| crystal | symmetry | system | functional | remark | result | experiment |
|---|---|---|---|---|---|---|
| tetragonal Pd<sub>8</sub>Te | I4/mmm, tetragonal | - | DFT (r2SCAN) | - | ΔE<sub>f</sub> -0.1 eV atom⁻¹ | - |
| orthorhombic KTlBr<sub>4</sub> (112) | Pnna, orthorhombic | - | r2SCAN+rVV10 | - | surface energy 0.2 J/m^2 | - |
| hexagonal BaCoN | P6<sub>3</sub>/mmc, hexagonal | - | DFT (r2SCAN) | the magnetic order is undecided | highest magnetic moment on any atom 1.73 μ_B; spontaneous magnetization 0.37 T; magnitude of the spin polarisation P at the Fermi energy 66 %; FM stabilisation energy against the most favourable competing order 2.5 meV per magnetic atom | - |
| C-type gallium metaphosphate | Cc, monoclinic | - | hybrid DFT (HSE06) | - | theoretical band gap 7.3 eV | - |
| triclinic InWO | P-1, triclinic | - | DFT (r2SCAN) | - | total magnetic moment per atom 0.0 Bohr magnetons per atom | - |
| Fe3N2S | Imm2 | - | DFT (r2SCAN) | - | highest magnetic moment on any atom 3.11 μ_B; spontaneous magnetization 0.00 T; magnitude of the spin polarisation P at the Fermi energy 0.00 %; FM stabilisation energy against the most favourable competing order -368 meV per magnetic atom | - |
| cubic Mn<sub>3</sub>AlC | Pm-3m, cubic | j: 0.73, double counting: fixed, bands: r2scan, kelvin: 600 | r2SCAN+DMFT at 600 K with J = 0.73 eV and a fixed double counting | - | magnetic-ion contribution to the states at the poorer edge of the DMFT gap (0 if there is no gap or a wide band sets it) 0.00 % | - |
| tetragonal V<sub>4</sub>MnFe<sub>3</sub> (111) | P4/mmm, tetragonal | - | DFT (r2SCAN) | - | WF 4.2 eV | - |
| monoclinic Sc<sub>2</sub>MoN<sub>4</sub> | P2/c, monoclinic | - | DFT (r2SCAN) | - | volumetric mass density 4.73 g cm⁻³; energy above the convex hull of competing phases 256 meV per atom; cohesive energy per atom 5.88 eV atom⁻¹ | - |
| monoclinic Tl<sub>2</sub>HgCd<sub>3</sub>Te<sub>5</sub> | Cm, monoclinic | - | DFT (r2SCAN) | - | ion-clamped dielectric constant (r²SCAN) 10.53 | - |
| tetragonal Fe<sub>4</sub>Rh<sub>3</sub>Ir<sub>9</sub> (113) | P4/mmm, tetragonal | - | DFT (r2SCAN) | - | surface energy 3.0 J/m^2 | - |
| Zn3As2 | P63mc | no spin | r2SCAN+rVV10 | - | volumetric mass density 5.75 g cm⁻³; cohesive energy per atom 2.39 eV atom⁻¹; DOS at E<sub>F</sub> 0.08 per eV per atom | Zn3As2 (phase not stated): density 5.528 g/cm³ (298 K) |
| rhombohedral Mn<sub>2</sub>Cu<sub>3</sub>Al | R-3m, rhombohedral | - | DFT (r2SCAN) | - | highest magnetic moment on any atom 4.09 μ_B; spontaneous magnetization 0.00 T; magnitude of the spin polarisation P at the Fermi energy 0.00 %; FM stabilisation energy against the most favourable competing order -205 meV per magnetic atom | Mn2Cu3Al (cubic, Fd-3m): ordered moment 4.5 μB (for Mn, 4.2 K) |
| cubic ScTaMn<sub>4</sub> | F-43m, cubic | double counting: fixed, bands: pbesol, kelvin: 600 | PBEsol+DMFT at 600 K with a fixed double counting, paramagnetic | - | theoretical paramagnetic-phase band gap from dynamical mean-field theory 0.0 eV; mass enhancement m*/m from DFT+DMFT 1.58; Sommerfeld parameter γ per f.u. in dynamical mean-field theory (DMFT) 39.3 mJ/(mol K²); largest long-time local moment (z component, paramagnetic DMFT) 0.58 μ_B; largest single-axis instantaneous local moment from dynamical mean-field theory 2.06 μ_B | - |
| tetragonal LiCd<sub>2</sub>InTe<sub>4</sub> | I-4, tetragonal | - | HSE06, with r2SCAN's spin-orbit correction | - | theoretical absorber band gap in the cell 1.53 eV | - |
| beta-vanadium pentoxide | - | - | r2SCAN+rVV10, with faces that a learned potential relaxed and DFT didn't | - | nanoparticle formation energy ΔE<sub>f</sub> at a size of 5 nm, using slab models relaxed only with a machine-learned interatomic potential -2.448 eV atom⁻¹ | - |